When Zr4RuGa (space group P4/mcc, tetragonal) is calculated with PET-OMat-S (machine-learned potential), the shear modulus (Hill average) is 23.94 GPa, the Young's modulus (Hill average) is 66.57 GPa, the elastic constant C11 is 147.5 GPa, the elastic constant C12 is 98.46 GPa, the elastic constant C13 is 78.86 GPa and the elastic constant C33 is 117.2 GPa.
We ran MACE-MPA-0 (machine-learned potential) on CoNiCu (space group I4mm, tetragonal) and found that its shear modulus (Hill average) is 78.41 GPa, its Young's modulus (Hill average) is 204.1 GPa, its energy relative to the P4/nmm structure is 98.91 meV/atom, its Poisson's ratio (Hill average) is 0.302, its longitudinal speed of sound in a polycrystal is 5.579 km/s and its transverse speed of sound in a polycrystal is 2.973 km/s.
When Pt4BSi (space group C2/m, monoclinic) is calculated with MACE-MPA-0 (machine-learned potential), the shear modulus (Hill average) is 33.52 GPa, the Young's modulus (Hill average) is 94.93 GPa, the Poisson's ratio (Hill average) is 0.416, the longitudinal speed of sound in a polycrystal is 3.852 km/s, the transverse speed of sound in a polycrystal is 1.460 km/s and the elastic Debye temperature is 202.6 K.
When ordered In0.125Ga0.375Al0.5Se (space group P3m1, trigonal) is calculated with MACE-MPA-0+D3(BJ) (machine-learned potential), the shear modulus (Hill average) is 18.82 GPa, the Young's modulus (Hill average) is 47.61 GPa, the elastic constant C11 is 77.14 GPa, the elastic constant C12 is 26.26 GPa, the elastic constant C13 is 15.39 GPa and the elastic constant C33 is 47.56 GPa.
We ran PET-OMat-S (machine-learned potential) on ordered Cd0.6Hg0.4S0.2Te0.8 (space group R3m, rhombohedral) and found that its shear modulus (Hill average) is 13.86 GPa, its Young's modulus (Hill average) is 36.87 GPa, its elastic constant C11 is 58.59 GPa, its elastic constant C12 is 26.34 GPa, its elastic constant C13 is 23.34 GPa and its elastic constant C33 is 62.53 GPa.
When In8P2As4BiSb (space group I-42m, tetragonal) is calculated with PET-OMat-S (machine-learned potential), the shear modulus (Hill average) is 22.15 GPa, the Young's modulus (Hill average) is 57.07 GPa, the elastic constant C11 is 65.28 GPa, the elastic constant C12 is 34.65 GPa, the elastic constant C13 is 35.42 GPa and the elastic constant C33 is 63.00 GPa.
When NaHS (space group P21/m) is calculated with DFT-PBEsol, the shear modulus (Hill average) is 8.61 GPa, the Young's modulus (Hill average) is 22.92 GPa, the Poisson's ratio (Hill average) is 0.331, the longitudinal speed of sound in a polycrystal is 4.269 km/s and the transverse speed of sound in a polycrystal is 2.145 km/s.
We ran PET-MAD-S 1.6 (machine-learned potential) on In4Al3P5As2 (space group R3m, rhombohedral) and found that its shear modulus (Hill average) is 33.87 GPa, its Young's modulus (Hill average) is 87.02 GPa, its elastic constant C11 is 118.4 GPa, its elastic constant C12 is 45.44 GPa, its elastic constant C13 is 36.85 GPa and its elastic constant C33 is 131.3 GPa.
We ran rVV10 on C6H12N4O8Ge (space group P-1, triclinic) and found that its shear modulus (Hill average) is 3.95 GPa, its Young's modulus (Hill average) is 10.68 GPa and its Poisson's ratio (Hill average) is 0.353.
When Ta2Ni2Al (space group P4/mbm, tetragonal) is calculated with MACE-MPA-0 (machine-learned potential), the shear modulus (Hill average) is 62.69 GPa, the Young's modulus (Hill average) is 169.4 GPa, the elastic constant C11 is 249.4 GPa, the elastic constant C12 is 133.8 GPa, the elastic constant C13 is 177.6 GPa and the elastic constant C33 is 241.7 GPa.
We ran MACE-MPA-0 (machine-learned potential) on NbRh2 (space group I4/mmm, tetragonal) and found that its shear modulus (Hill average) is 74.20 GPa, its Young's modulus (Hill average) is 200.0 GPa, its elastic constant C11 is 309.0 GPa, its elastic constant C12 is 126.7 GPa, its elastic constant C13 is 192.7 GPa and its elastic constant C33 is 361.5 GPa.
When ordered Ba0.25Ca0.75S (space group P4/mmm, tetragonal) (keeping the BaSr3S4 lattice) is calculated with DFT (r2SCAN), the shear modulus (Hill average) is 26.55 GPa, the Young's modulus (Hill average) is 62.29 GPa, the elastic constant C11 is 70.23 GPa, the elastic constant C12 is 15.75 GPa and the elastic constant C13 is 14.20 GPa.
When InGaAl5P7 (space group R3m) is calculated with DFT-PBEsol, the shear modulus (Hill average) is 43.96 GPa, the Young's modulus (Hill average) is 112.1 GPa, the elastic constant C11 is 149.9 GPa, the elastic constant C12 is 53.77 GPa and the elastic constant C13 is 44.97 GPa.
We ran rVV10 on Pb2As2S3Po2 (space group P-3m1, trigonal) and found that its shear modulus (Hill average) is 22.68 GPa, its Young's modulus (Hill average) is 58.21 GPa, its elastic constant C11 is 86.00 GPa, its elastic constant C12 is 27.95 GPa, its elastic constant C13 is 31.02 GPa and its elastic constant C33 is 57.10 GPa.
When Y3Pd2Zn4 (space group C2/m) is calculated with PET-OMAD-S (machine-learned potential), the shear modulus (Hill average) is 27.29 GPa, the Young's modulus (Hill average) is 73.44 GPa, the Poisson's ratio (Hill average) is 0.345, the longitudinal speed of sound in a polycrystal is 4.011 km/s, the transverse speed of sound in a polycrystal is 1.950 km/s and the elastic Debye temperature is 244.2 K.
We ran SevenNet-l3i5 (machine-learned potential) on Ir3CuAl4 (space group I4/mmm, tetragonal) (I4/mmm ordered phase, 50% dissimilar pairs) and found that its shear modulus (Hill average) is 30.39 GPa, its Young's modulus (Hill average) is 86.87 GPa, its highest zone-centre vibration of the computed cell is 380.5 cm⁻¹, its energy relative to the P4/mmm order is 6.175 meV/atom, its Poisson's ratio (Hill average) is 0.429 and its longitudinal speed of sound in a polycrystal is 4.661 km/s.
When Nb8Ni3Au (space group C2/m, monoclinic) is calculated with MACE-MPA-0 (machine-learned potential), the shear modulus (Hill average) is 47.55 GPa, the Young's modulus (Hill average) is 131.8 GPa, the Poisson's ratio (Hill average) is 0.385, the longitudinal speed of sound in a polycrystal is 5.183 km/s, the transverse speed of sound in a polycrystal is 2.238 km/s and the elastic Debye temperature is 297.1 K.
When RbHfBr3 (space group P63/mmc) is calculated with SevenNet-0 (machine-learned potential), the shear modulus (Hill average) is 4.43 GPa, the Young's modulus (Hill average) is 12.11 GPa, the elastic constant C11 is 16.73 GPa, the elastic constant C12 is 10.58 GPa, the elastic constant C13 is 12.83 GPa and the elastic constant C33 is 47.25 GPa.
We ran PET-OMat-S (machine-learned potential) on TiFeGa (space group I4mm) (on the lattice of VFeGa) and found that its shear modulus (Hill average) is 43.30 GPa, its Young's modulus (Hill average) is 120.4 GPa, its elastic constant C11 is 207.2 GPa, its elastic constant C12 is 154.6 GPa, its elastic constant C13 is 185.3 GPa and its elastic constant C33 is 205.1 GPa.
When V4MoSi3 (space group I4/mcm, tetragonal) is calculated with SevenNet-l3i5 (machine-learned potential), the shear modulus (Hill average) is 64.26 GPa, the Young's modulus (Hill average) is 174.2 GPa, the elastic constant C11 is 319.8 GPa, the elastic constant C12 is 153.4 GPa, the elastic constant C13 is 148.0 GPa and the elastic constant C33 is 273.6 GPa.
We ran MACE-MPA-0 (machine-learned potential) on Fe9Al2Ga (space group C2/c, monoclinic) and found that its shear modulus (Hill average) is 67.19 GPa, its Young's modulus (Hill average) is 178.2 GPa, its highest zone-centre vibration of the computed cell is 343.7 cm⁻¹, its energy relative to the Immm order is -0.097 meV/atom, its Poisson's ratio (Hill average) is 0.326 and its longitudinal speed of sound in a polycrystal is 6.044 km/s.
We ran PET-OMat-S (machine-learned potential) on NbPt6Zn (space group Amm2) and found that its shear modulus (Hill average) is 85.52 GPa, its Young's modulus (Hill average) is 226.3 GPa, its highest zone-centre vibration of the computed cell is 211.0 cm⁻¹, its energy relative to the P4/mmm order is 9.039 meV/atom, its Poisson's ratio (Hill average) is 0.323 and its longitudinal speed of sound in a polycrystal is 4.301 km/s.
We ran MACE-MPA-0 (machine-learned potential) on Ca2Ta2O7 (space group Fd-3m) and found that its shear modulus (Hill average) is 94.18 GPa, its Young's modulus (Hill average) is 232.0 GPa, its elastic constant C11 is 254.6 GPa, its elastic constant C12 is 89.12 GPa, its elastic constant C44 is 102.7 GPa and its Poisson's ratio (Hill average) is 0.232.
When Fe2PdNi5 (space group Pbam, orthorhombic) is calculated with MACE-MPA-0 (machine-learned potential), the shear modulus (Hill average) is 92.62 GPa, the Young's modulus (Hill average) is 240.5 GPa, the Poisson's ratio (Hill average) is 0.298, the longitudinal speed of sound in a polycrystal is 5.987 km/s, the transverse speed of sound in a polycrystal is 3.211 km/s and the elastic Debye temperature is 468.6 K.
When Y2ScGaN4 (space group C2/m) is calculated with PET-OMat-S+D3(BJ) (machine-learned potential), the shear modulus (Hill average) is 91.46 GPa, the Young's modulus (Hill average) is 233.7 GPa, the Poisson's ratio (Hill average) is 0.277, the longitudinal speed of sound in a polycrystal is 7.151 km/s, the transverse speed of sound in a polycrystal is 3.969 km/s and the elastic Debye temperature is 567.7 K.
When CaCu2GeS4 (space group I-42m) is calculated with MACE-MPA-0 (machine-learned potential), the shear modulus (Hill average) is 14.68 GPa, the Young's modulus (Hill average) is 40.51 GPa, the elastic constant C11 is 96.15 GPa, the elastic constant C12 is 60.12 GPa, the elastic constant C13 is 49.82 GPa and the elastic constant C33 is 50.01 GPa.
We ran PET-MAD-S 1.6 (machine-learned potential) on ordered In0.5Ga0.5BAs2 (space group Cm, monoclinic) and found that its shear modulus (Hill average) is 57.89 GPa, its Young's modulus (Hill average) is 142.3 GPa, its Poisson's ratio (Hill average) is 0.229, its Vickers hardness (empirical estimate) is 8.742 GPa, its longitudinal speed of sound in a polycrystal is 5.436 km/s and its transverse speed of sound in a polycrystal is 3.223 km/s.
When Sc3CP (space group Cmcm, orthorhombic) is calculated with PET-OMAD-S (machine-learned potential), the shear modulus (Hill average) is 76.26 GPa, the Young's modulus (Hill average) is 184.5 GPa, the Poisson's ratio (Hill average) is 0.210, the longitudinal speed of sound in a polycrystal is 7.517 km/s, the transverse speed of sound in a polycrystal is 4.557 km/s and the elastic Debye temperature is 594.0 K.
We ran MACE-MPA-0 (machine-learned potential) on CaTlO6I (space group P312) and found that its shear modulus (Hill average) is 29.87 GPa, its Young's modulus (Hill average) is 78.93 GPa, its elastic constant C11 is 163.9 GPa, its elastic constant C12 is 99.77 GPa, its elastic constant C13 is 37.12 GPa and its elastic constant C33 is 74.18 GPa.
We ran PET-OMat-S (machine-learned potential) on TiMoN2 (space group P6_3/mmc, hexagonal) and found that its shear modulus (Hill average) is 191.2 GPa, its Young's modulus (Hill average) is 475.9 GPa, its elastic constant C11 is 538.0 GPa, its elastic constant C12 is 180.1 GPa, its elastic constant C13 is 188.7 GPa and its elastic constant C33 is 608.1 GPa.
We ran SevenNet-l3i5 (machine-learned potential) on ordered Cd0.75Zn0.25Te (space group R3m, rhombohedral) and found that its shear modulus (Hill average) is 13.24 GPa, its Young's modulus (Hill average) is 35.42 GPa, its elastic constant C11 is 57.40 GPa, its elastic constant C12 is 27.38 GPa, its elastic constant C13 is 23.49 GPa and its elastic constant C33 is 63.38 GPa.
We ran MACE-MPA-0 (machine-learned potential) on Sr3Mn2FeO9 (space group P3m1, trigonal) and found that its shear modulus (Hill average) is 81.64 GPa, its Young's modulus (Hill average) is 203.1 GPa, its elastic constant C11 is 241.1 GPa, its elastic constant C12 is 78.56 GPa, its elastic constant C13 is 74.67 GPa and its elastic constant C33 is 249.6 GPa.